{"compound": "monoclinic HfO2", "space_group": "P21/c", "system": "Ti-for-Hf substitution neighboring an O vacancy defect (Ti_Hf–v_O), charge -1, spin 1/2, on the O site with 3 Hf at a mean 2.08 Å, about C1 symmetry, nucleus: Hf with 6 O at 2.03 to 2.27 Å, 3.31 Å from the atom with the most spin", "method": "HSE06 hybrid DFT", "remark": "hardly checked against measurements for such a metal; the isotropic part lacks core polarization", "¹⁷⁷Hf principal hyperfine coupling constant (smallest in magnitude) [MHz]": -34.3, "intermediate-magnitude principal value of the ¹⁷⁷Hf hyperfine tensor [MHz]": -36.7, "hafnium-177 hyperfine interaction tensor eigenvalue farthest from zero [MHz]": -40.8}